compound	case	method	remark	log10 of the rate constant for non-dissociative desorption in s⁻¹ at 150 °C	log10 of the rate constant for non-dissociative desorption in s⁻¹ at 250 °C	log10 of the rate constant for non-dissociative desorption in s⁻¹ at 350 °C
methylated a-SiO₂ (SiOCH model) with 2.8 Si-CH₃ and 1.4 OH per nm²	(benzene)(1,3-cyclohexadiene)ruthenium adsorbed on a full inhibitor layer of acetic acid (bound by AcOH + OH* → C2H3O2* + H2O; 0.7 per nm²), cell footprint 1.45 nm²	transition-state theory on optB88-vdW//r2SCAN+rVV10	not checked against measurements; one patch of a glass that a learned potential made; the slab may have a lower form; with estimated vibrations	9.8	11.4	12.4